| compound | case | method | remark | result |
|---|---|---|---|---|
| reaction MoCp(CO)2(NO)* → MoCp(CO)(NO)* + CO* on Mo(110) precovered with 1.1 (Cp) per nm² | 1.75 nm² surface supercell | optB88-vdW//rev-vdW-DF2 | the same calculation in rev-vdW-DF2 missed its lab check on clean surfaces' barriers; it may split as it lands; the barrier may be too high, as the path starts above the reactants' lowest state | energy barrier for the surface reaction from the adsorbed initial state 0.72 eV |
| the reaction MoO2(NH2)Br* → MoO2(NH2)* + Br* on Mo/N-terminated β-Mo2N(001) | - | r2SCAN+rVV10//rev-vdW-DF2 | the same calculation in rev-vdW-DF2 missed its lab check; the top lies below the separated reactants or products | energy barrier for the surface reaction from the adsorbed initial state 0.27 eV |
| reaction Ti(CH3CH(CH3)O)2(NH2)* → Ti(CH3CH(CH3)O)2* + NH2* on N/Ti-terminated TiN(100) | - | r2SCAN+rVV10//rev-vdW-DF2 | the same calculation in rev-vdW-DF2 missed its lab check | energy barrier for the surface reaction from the adsorbed initial state 1.31 eV |
| SiH2Cl* ⟶ SiH2* + Cl* dissociation on the mixed Ru/Si-terminated (110) facet of RuSi (CsCl type) | - | r2SCAN+rVV10//rev-vdW-DF2 | the same calculation in rev-vdW-DF2 missed its lab check | energy barrier for the surface reaction from the adsorbed initial state 0.80 eV |
| elementary step RhH(PF3)2* → Rh(PF3)2* + H* at the Al/Rh-terminated (110) surface of RhAl | - | RPBE//rev-vdW-DF2 | - | energy barrier for the surface reaction from the adsorbed initial state 0.07 eV |
| reaction Al(iPr-amd)(C2H5)2* → Al(iPr-amd)(C2H5)* + C2H5* on Al/Co-terminated CoAl(110) | iPr-amd: N,N'-diisopropylacetamidinate | rev-vdW-DF2 | this method missed its lab check; the saddle has no imaginary mode on a rigid slab | energy barrier for the surface reaction from the adsorbed initial state 0.21 eV; transition-state energy referenced to the vapor-phase reactant -1.20 eV |
| TiSi2(131) surface step CH3O(ad) → HCHO(ad) + H(ad) (Strukturbericht C54, Si/Ti-terminated, cell edges a < b < c) | - | optB88-vdW//rev-vdW-DF2 | the same calculation in rev-vdW-DF2 missed its lab check; the surface itself rearranges; the barrier may be too low, as DFT didn't follow the whole path | energy barrier for the surface reaction from the adsorbed initial state 1.38 eV |
| bond scission of adsorbed CH3C(CH2)NH that gives CH3C(CH2)N* and H* on copper (111) | - | r2SCAN+rVV10//rev-vdW-DF2 | the same calculation in rev-vdW-DF2 missed its lab check | energy barrier for the surface reaction from the adsorbed initial state 1.62 eV |
| Al(CH3CH(CH3)O)Cl2* → Al(CH3CH(CH3)O)Cl* + Cl* on the Al-terminated γ-TiAl(110) surface | - | optB88-vdW//rev-vdW-DF2 | the same calculation in rev-vdW-DF2 missed its lab check; the top lies below the separated reactants or products | energy barrier for the surface reaction from the adsorbed initial state 0.29 eV; transition-state energy referenced to the vapor-phase reactant -2.38 eV |
| the reaction CCC* → C2* + C* on Co/Si-terminated CoSi(100) | - | rev-vdW-DF2 | this method missed its lab check | energy barrier for the surface reaction from the adsorbed initial state 1.27 eV |
| SiF3* → SiF2* + F* step on the Ni-terminated δ-Ni2Si(100) slab (axes b < a < c) | - | rev-vdW-DF2 | this method missed its lab check | energy barrier for the surface reaction from the adsorbed initial state 0.91 eV |
| reaction OH* → H* + O* on Si-terminated ZrSi2(021) (axes c < a < b) | - | rev-vdW-DF2 | this method missed its lab check | energy barrier for the surface reaction from the adsorbed initial state 1.03 eV |
| surface reaction NH2NH_ads → NHNH_ads + H_ads on Rh(111) with 11.9 × 10¹⁴ cm⁻² of preadsorbed F | 1.01 nm² surface supercell | RPBE//rev-vdW-DF2 | the barrier may be too high, as the path starts above the reactants' lowest state | energy barrier for the surface reaction from the adsorbed initial state 3.26 eV; Ea of the reverse step, with the products adsorbed apart as the reference 1.86 eV; ΔETS relative to the clean surface (gas-phase reference for both) 1.42 eV |
| bond scission of adsorbed CH2CCHC that gives CHCCHC* and H* on cobalt (0001) | - | rev-vdW-DF2 | this method missed its lab check | energy barrier for the surface reaction from the adsorbed initial state 0.40 eV |
| CH2CO* → CH2* + CO* on Ir(111) | - | r2SCAN+rVV10//rev-vdW-DF2 | the same calculation in rev-vdW-DF2 missed its lab check | energy barrier for the surface reaction from the adsorbed initial state 0.60 eV; transition-state energy referenced to the vapor-phase reactant -1.59 eV |
| SiCl2OCH(CH2N(CH3)2)(CH3)* → dmap* + SiCl2* on Si-terminated NiSi2(111) | dmap: 1-dimethylamino-2-propoxide | rev-vdW-DF2 | this method missed its lab check | energy barrier for the surface reaction from the adsorbed initial state 0.60 eV |
| the reaction CH3CH* → CH3C* + H* on N-terminated ε-TaN(10-11) | - | r2SCAN+rVV10//rev-vdW-DF2 | the same calculation in rev-vdW-DF2 missed its lab check | energy barrier for the surface reaction from the adsorbed initial state 0.45 eV |
| reaction Ru(PhEt)(chd)* → Ru(PhEt)* + chd* on Ru(0001) precovered with 1.3 PhEt per nm² | 1.59 nm² cell, PhEt: ethylbenzene, chd: 1,3-cyclohexadiene | rev-vdW-DF2 | this method missed its lab check on clean surfaces' barriers; the path may rise further; only an estimate, as no saddle converged | energy barrier for the surface reaction from the adsorbed initial state 0.87 eV |
| the reaction AlClF* → AlF* + Cl* on Al-terminated Al3Ta(110) | - | rev-vdW-DF2 | this method missed its lab check | energy barrier for the surface reaction from the adsorbed initial state 0.72 eV |
| AlH2I* → AlH2* + I* on the Al-terminated Al3Ti(110) surface | - | r2SCAN+rVV10//rev-vdW-DF2 | the same calculation in rev-vdW-DF2 missed its lab check | energy barrier for the surface reaction from the adsorbed initial state 0.25 eV; transition-state energy referenced to the vapor-phase reactant -2.04 eV |
| elementary step C2H2* → CHC* + H* at the Ni/Si-terminated (111) surface of NiSi | - | r2SCAN+rVV10//rev-vdW-DF2 | the same calculation in rev-vdW-DF2 missed its lab check | energy barrier for the surface reaction from the adsorbed initial state 1.98 eV; transition-state energy referenced to the vapor-phase reactant -1.19 eV |
| the reaction cyclo[CH(SiCl2)CHCHCHCH]* → (Cp)* + SiCl2* on Si-terminated CoSi2(111) | - | optB88-vdW//rev-vdW-DF2 | the same calculation in rev-vdW-DF2 missed its lab check | energy barrier for the surface reaction from the adsorbed initial state 0.51 eV |
| the reaction SiI2CH3* → CH3* + SiI2* on Si-terminated tetragonal WSi2(112) | - | rev-vdW-DF2 | this method missed its lab check; only an estimate, as no saddle converged | energy barrier for the surface reaction from the adsorbed initial state 0.95 eV |
| dissociation of adsorbed PH into adsorbed H and P on Al/Ni-terminated NiAl(110) | - | rev-vdW-DF2 | this method missed its lab check | energy barrier for the surface reaction from the adsorbed initial state 0.33 eV |